- osmium ditelluride (space group No. 205): PBEsol (remark: doubtful) density of states within about 0.4 eV of the Fermi energy 0.102 states/eV per atom
- aluminum diboride (space group No. 191): r2SCAN density of states within about 0.4 eV of the Fermi energy 0.117 states/eV per atom